CaAg2GaS4(100) surface in I-42m, 6.8 Å film; GGA-PBEsol; density of states within about 0.2 eV of the Fermi level 0.594 states/eV per atom
Ir2Co5 in R-3m; optB88-vdW; density of states within about 0.2 eV of the Fermi level 1.370 states/eV per atom; spin polarisation near the Fermi level -22.08 %; largest spin moment on one atom 1.641 μB
Nb8V2Mo, thin (100)-oriented layer, about 8 Å thick (on the ordered crystal's own axes), with Ti for the outermost V; GGA-PBEsol; density of states within about 0.2 eV of the Fermi level 1.320 states/eV per atom
Mg2Sc3Ni2 in Cmmm; GGA-PBEsol; density of states within about 0.2 eV of the Fermi level 0.845 states/eV per atom; spin polarisation near the Fermi level 5.31 %; largest spin moment on one atom 0.121 μB